reaction Ru(chd)(CO)3* → Ru(CO)3* + chd* on Al-terminated RuAl(100) precovered with 1.9 CH3CH(CH2)CH3 per nm², 1.61 nm² cell, chd: 1,3-cyclohexadiene; optB88-vdW//rev-vdW-DF2 (remark: the same calculation in rev-vdW-DF2 missed its lab check on clean surfaces' barriers; a lower path may have been missed; any barrier to entering the layer is left out; DFT didn't follow the whole path); apparent activation energy relative to the gas-phase reactant -1.12 eV
rock-salt Al0.75Sc0.25N co-doped with 8.33 at.% Mg and 8.33 at.% Hf (cation basis), fully relaxed, single Al28Sc12Hf4Mg4N48 SQS; r²SCAN+rVV10; effective coordination number (ECN) of Hf 5.9; mean bond length at Hf sites 2.154 Å; effective coordination number (ECN) of N 5.8; mean bond length at N sites 2.108 Å
bare (001) surface of the monoclinic polymorph of HfO2, ordered monolayer of the thiol C11H25NS (R-SH → RS* + H*, R = 11-aminoundecyl, H* on a surface anion); rev-vdW-DF2 (remark: not checked against measurements; the surface may rebuild to a lower form; a small difference, which magnifies errors); ΔE_rxn per additional molecule for a coverage change from 2.53 to 3.79 nm⁻² (exothermic if negative) -2.7 eV
Si_Hf defect near the orthorhombic Hf0.5Zr0.5O2(100)/amorphous SiO2 interface, 4.5 Å into orthorhombic Hf0.5Zr0.5O2 from interface 1, site bonded to 7 O; HSE06 (remark: one site in one model; this method missed its lab check; includes rebonding); 1D configuration coordinate offset ΔQ, charge states 0/-2 7.6 amu^½ Å